Simulation summary

- BeO(0001) surface (P6<sub>3</sub>/m, no. 176), 4.1 Å film: Tersoff (force field) specific surface energy 0.62 J/m²
- Al<sub>2</sub>GaCuRh<sub>2</sub>Hf<sub>3</sub>(0 1 0) surface (Amm2, no. 38), 12.4 Å film: DFT (LDA) (remark: doubtful: it includes the strain energy of another functional's geometry) specific surface energy 2.60 J/m²
- Sn<sub>2</sub>Ti<sub>6</sub>O(0001) surface (P-3m1, no. 164), 18.9 Å film: SOGGA (remark: doubtful: it includes the strain energy of another functional's geometry) specific surface energy 2.09 J/m²
- Fe<sub>2</sub>Mg(10-10) surface (P6<sub>3</sub>/mmc, no. 194), 12.4 Å film: DFT-r2SCAN specific surface energy 1.44 J/m²
- Cu<sub>3</sub>Pt<sub>4</sub>(1 0 0) surface (I4/mmm, no. 139), 6.8 Å film: DFT-PBEsol specific surface energy 2.06 J/m²
- VMgN<sub>2</sub>(11-20) surface (R-3m, no. 166), 7.2 Å film: DFT (LDA) (remark: doubtful: it includes the strain energy of another functional's geometry) specific surface energy 2.46 J/m²
- Sn<sub>6</sub>S<sub>2</sub>SeTe<sub>3</sub>(0 1 0) surface (C2/m, no. 12), 6.4 Å film: DFT-r2SCAN specific surface energy 0.46 J/m²
- ordered TaW<sub>0.2</sub>Mo<sub>0.8</sub>(1 1 0) surface (P4/mmm, no. 123), 6.8 Å film: EAM (force field) specific surface energy 2.17 J/m²
- BiU<sub>2</sub>N<sub>2</sub>(1 0 1) surface (I4/mmm, no. 139), 3.7 Å film: DFT (LDA) (remark: doubtful: it includes the strain energy of another functional's geometry) specific surface energy 1.48 J/m²
- Nb<sub>3</sub>SiN(1 1 0) surface (Cmcm, no. 63), 12.5 Å film: r²SCAN+rVV10+SOC (remark: doubtful: it includes the strain energy of another functional's geometry) specific surface energy 2.76 J/m²
- Zr<sub>2</sub>Mg(10-11) surface (C2/m, no. 12), 5.5 Å film: DFT-r2SCAN specific surface energy 1.38 J/m²
- Hg2InSe (C2/m), (110) surface, 3.9 Å film: DFT-PBEsol specific surface energy 0.22 J/m²
- Cu2HgGeSTe3 (Cm), (010) surface, 8.5 Å film: DFT-PBEsol specific surface energy 0.41 J/m²
- AlInPAs(1 0 0) surface (Pmn2<sub>1</sub>, no. 31), 6.1 Å film: PET-OMat-S (machine-learned potential) specific surface energy 0.68 J/m²
- ZnSr<sub>2</sub>Sb<sub>2</sub>(1 0 0) surface (Cmc2<sub>1</sub>, no. 36), 6.9 Å film: DFT-r2SCAN specific surface energy 0.77 J/m²
- Sn<sub>2</sub>Ni<sub>3</sub>Sb(1 1 0) surface (Cmcm, no. 63), 17.7 Å film: r²SCAN+rVV10 specific surface energy 1.55 J/m²
- Fe7Co (P-6m2), (11-20) surface, 6.1 Å film: DFT-r2SCAN (remark: doubtful: this method may have relaxed the cell to another structure than the given one) specific surface energy -0.74 J/m²
- Au<sub>3</sub>Pd<sub>8</sub>(1 0 0) surface (C2/m, no. 12), 8.5 Å film: SG4 (remark: doubtful: it includes the strain energy of another functional's geometry) specific surface energy 1.90 J/m²
- Nb<sub>6</sub>CN<sub>2</sub>(10-10) surface (P-31m, no. 162), 4.6 Å film: rev-vdW-DF2 (remark: doubtful: it includes the strain energy of another functional's geometry) specific surface energy 2.85 J/m²
- ZnFrI<sub>3</sub>(0 1 0) surface (Cmc2<sub>1</sub>, no. 36), 22.1 Å film: mBEEF (remark: doubtful: it includes the strain energy of another functional's geometry) specific surface energy 0.07 J/m²
- MoTa<sub>4</sub>(1 0 0) surface (I4/m, no. 87), 18.2 Å film: DFT-HSE06 (remark: doubtful: it includes the strain energy of another functional's geometry) specific surface energy 3.12 J/m²
- Sc<sub>2</sub>O(11-20) surface (P-3m1, no. 164), 4.8 Å film: DFT-HSE06 (remark: doubtful: it includes the strain energy of another functional's geometry) specific surface energy 1.21 J/m²
- PdSrP(11-20) surface (P6<sub>3</sub>/mmc, no. 194), 6.1 Å film: DFT-PBEsol specific surface energy 1.19 J/m²
- SrBaSi(1 0 0) surface (Pnma, no. 62), 4.2 Å film: SG4 (remark: doubtful: it includes the strain energy of another functional's geometry) specific surface energy 0.54 J/m²
- AuBaO<sub>2</sub>(10-10) surface (R-3m, no. 166), 10.9 Å film: DFT-PBEsol specific surface energy 0.58 J/m²
- Pd<sub>4</sub>Pt<sub>4</sub>Mg(1 0 0) surface (I4/mmm, no. 139), 8.3 Å film: EAM (force field) specific surface energy 1.87 J/m²
- TiBaO<sub>3</sub>(0 0 1) surface (C2/m, no. 12), 18.1 Å film: MACE-MPA-0 (machine-learned potential) specific surface energy 0.71 J/m²
- VO(11-20) surface (R-3m, no. 166), 7.9 Å film: DFT-r2SCAN (remark: doubtful) specific surface energy 0.40 J/m²
- RuTi<sub>3</sub>(0 1 0) surface (Immm, no. 71), 6.7 Å film: DFT-PBEsol specific surface energy 2.29 J/m²
- SnInSb(11-20) surface (P3m1, no. 156), 10.7 Å film: DFT-r2SCAN specific surface energy 0.41 J/m²
- Ni<sub>4</sub>CoFe<sub>2</sub>(11-20) surface (R3m, no. 160), 3.7 Å film: DFT-r2SCAN specific surface energy 2.37 J/m²
- SnCoRhTi(1 1 0) surface (F-43m, no. 216), 6.5 Å film: PET-OMat-S (machine-learned potential) (remark: not the ground state) specific surface energy 1.36 J/m²